First-principles data

Within BEEF-vdW on rev-vdW-DF2 geometries, an ordered monolayer of the amine C10H6F17N (R-NH2 → RNH2*, R = 1H,1H,2H,2H-perfluorodecyl) on adsorbate-free Ti(0001) surface (1-molecule cell, 2.69 molecules/nm²) (remark: not checked against measurements; r2SCAN+rVV10's magnetism here may be an artefact) is found to have a work function of the bare surface of 4.53 eV.